At the r²SCAN level, tetragonal Ba2CaPt4Sn3 [P-4m2] shows a Pt–Sn nearest-neighbor distance of 2.70 Å, a Ca–Pt nearest-neighbor distance of 2.84 Å and a Ba–Pt nearest-neighbor distance of 3.54 Å.